First-principles data

DFT-r2SCAN predicts that the (11-20) surface of ZrNb3C4 [R-3m] (6.4 Å film) has an E_vac − E_F of 3.74 eV.